At the r2SCAN+rVV10 with HSE06 band edges level, F on Te's site in BiSb3Te6 [R-3m] (site 18h at 0.16 0.84 0.12, in the growth that favours it most) (remark: further charges may be stable) shows a formation energy in the +1 charge state with the Fermi level at the valence band maximum of 1.22 eV, a formation energy in the 0 charge state with the Fermi level at the valence band maximum of 1.57 eV and a formation energy in the -1 charge state with the Fermi level at the valence band maximum of 1.80 eV.